First-principles data

tetragonal magnesium difluoride, -2% biaxial strain in the (001) plane by DFT (r2SCAN) => E<sub>strain</sub> 6.444 meV/atom, mean in-plane stress (negative in compression) -4.404 GPa
TiIrCu4 (F-43m), +1.2% biaxial strain in the (001) plane by DFT (r2SCAN) (remark: doubtful) => E<sub>strain</sub> 3.683 meV/atom
Sc<sub>2</sub>Mg<sub>2</sub>O<sub>5</sub> (P6<sub>3</sub>/mmc), -4.5% uniaxial strain along [1-100] by SevenNet-l3i5 (machine-learned potential) => E<sub>strain</sub> 10.71 meV/atom, uniaxial stress (+ tensile, − compressive) -5.721 GPa
CV<sub>2</sub> (P-3m1), +1% biaxial strain in the (11-20) plane by GFN1-xTB (tight binding) => E<sub>strain</sub> 3.830 meV/atom, mean in-plane stress (negative in compression) 2.353 GPa
PtZr<sub>3</sub>Hf<sub>3</sub>Sb<sub>2</sub> (P-62m), +2% biaxial strain in the (0001) plane by MS-B86bl (remark: doubtful) => E<sub>strain</sub> 12.08 meV/atom
HfLu<sub>2</sub>SrO<sub>6</sub> (R-3), +2% biaxial strain in the (0001) plane, other dimensions held by DFT-PBEsol => E<sub>strain</sub> 11.51 meV/atom, mean in-plane stress (negative in compression) 6.362 GPa
ordered Zr<sub>0.5</sub>Hf<sub>0.5</sub>SeTe (P2/m), +3% uniaxial strain along [100], other dimensions held by rev-vdW-DF2 => E<sub>strain</sub> 2.522 meV/atom, uniaxial stress (+ tensile, − compressive) 0.870 GPa
tantalum monoarsenide (I4<sub>1</sub>md), +3.6% shear strain between [110] and [001] by DFT (LDA) => E<sub>strain</sub> 6.152 meV/atom, shear stress 3.391 GPa